First-principles data

At the HSE06 on r²SCAN geometries level, an O atom (bonded to 1 Ga and 3 Zn; 3.11 Å from the defect) at an O vacancy (charge +2; the missing O was bonded to 1 Ga and 3 Zn; nearest metals Zn at 2.3 Å, Zn at 2.4 Å, Zn at 2.5 Å, Ga at 3.1 Å and Zn at 3.4 Å) in a-Ga-Zn-O (cation ratio Ga:Zn = 1:5) (remark: such values missed their lab check; a learned potential made the glass; includes a lasting rearrangement of the glass) shows a ¹⁷O quadrupolar coupling constant C_Q of 2.34 MHz. At the harmonic transition-state theory on rev-vdW-DF2 level, the reaction MoCp2* + H* → Mo(Cp)* + CpH* on Mo/N-terminated β-Mo2N(001) (remark: this method missed its lab check on barriers; a lower path, on which other bonds change too, may exist; only an estimate, as no saddle converged) shows a common logarithm of the rate constant of the back reaction in s⁻¹ per site, at 300 °C and unit coverages of -5.3. At the PBEsol on HSE06 geometries level, a pair made of a substitutional S dopant and a substitutional Ga dopant in silicon (charge 0, spin 1/2, about C3v symmetry, nucleus: Si with 4 Si at 2.36 Å, 4.5 Å from the atom with the most spin, mean of 3 alike) (remark: probably depends on the cell's size; the isotropic part lacks core polarization) shows a ²⁹Si isotropic hyperfine coupling constant of -11.6 MHz and an anisotropic ²⁹Si hyperfine constant b (A∥ = a + 2b) of 0.04 MHz. According to transition-state theory on r²SCAN+rVV10, a single Co adatom on the Ru_0.75Au_0.25 top layer of Ru(0001) (remark: not checked against measurements; the slab's magnetism may be an artefact; the added element's arrangement is assumed) has a hopping rate per path in the easiest direction at 25 °C of 1500 s⁻¹, a hopping rate per path in the easiest direction at 100 °C of 110000 s⁻¹, a hopping rate per path in the easiest direction at 250 °C of 1.5e+07 s⁻¹ and a hopping rate per path in the easiest direction at 400 °C of 2.2e+08 s⁻¹.